Computed values

(110)-oriented HfZr3VN5 surface (I4mm), thickness t = 9.0 Å; DFT (PBEsol) (remark: not the ground state); theoretical energy gap 0.00 eV
Ti5Si4 (P4_12_12), As_Si (site 2 of 2), sublattice concentration 1/16; HSE06 hybrid DFT; DOS within ~0.4 eV of E_F 0.423 states/eV per atom
Ga5Al2PAs6 (I-4m2), P_As⁰ (site 2 of 3), cell size N_atoms = 28; HSE06 hybrid DFT; theoretical widest band gap in the vicinity of the Fermi level 1.743 eV; theoretical E_gap (HOMO-LUMO) 1.743 eV
Pt2BiTe3 (P-3m1), In_Bi, sublattice concentration 1/6; DFT (PBEsol); substitution energy E_sub -0.19 eV
Zr3TiCo4Ge4 (Pm); DFT (PBEsol); formation enthalpy -0.75 eV atom⁻¹
Y6NiSb2 (P-62m), Va_Y⁰ (11-fold site), cell size N_atoms = 27; DFT (PBEsol); largest local spin magnetic moment μ_spin 0.000 μB
Cd3HgZn2S6 (P3m1), N_S (site 5 of 6), sublattice concentration 1/18; DFT (PBEsol); theoretical widest band gap in the vicinity of the Fermi level 0.731 eV; theoretical E_gap (HOMO-LUMO) 0.000 eV
Cr3HfTi2N6 (P3m1), neutral N vacancy (site 4 of 6), 48-atom cell; DFT (PBEsol); DOS within ~0.4 eV of E_F 0.505 states/eV per atom; electron spin polarization in an energy window around E_F 17.84 %; M_tot per cell 24.03 μB; largest local spin magnetic moment μ_spin 2.040 μB
GeBi2Te4 (R-3m), S_Te (3-fold site), sublattice concentration 1/16; HSE06 hybrid DFT (remark: doubtful: it includes the strain energy of another functional's geometry); substitution energy E_sub 0.09 eV
(001)-oriented TaAsTe surface (Immm), thickness t = 19.3 Å; r2SCAN meta-GGA; DOS within ~0.2 eV of E_F 0.530 states/eV per atom
PtAu2Zn (P4mm); HSE06 hybrid DFT; elastic stiffness coefficient c33 171.8 GPa; elastic stiffness coefficient c44 51.06 GPa; ν_H 0.386
Ti2Te (I4/mmm), Pb_Ti, sublattice concentration 1/18; HSE06 hybrid DFT; substitution energy E_sub 2.39 eV
MgScAu4Al2 (R-3m), Va_Mg⁰, vs. pure elements, 32 atoms/cell; DFT (PBEsol); energy of formation 1.20 eV
Mn4IrPt3Sn4 (P-43m); PET-OMat-S (machine-learned potential); transverse acoustic velocity v_T in polycrystalline form 1.523 km/s; Debye temperature (elastic) 189.6 K
Ag8Cu, film, in (001) orientation,, ~11 Å thick ({311} of the parent cubic lattice), outermost Ag replaced by Hg; DFT (PBEsol); mean NN distance 2.779 Å; thickness t measured between outermost atomic centres 9.782 Å; substituent–host NN distance in the slab 2.884 Å
(010)-oriented MgSiPAs surface (Cc), thickness t = 16.5 Å; mTASK; CBM depth below vacuum 3.76 eV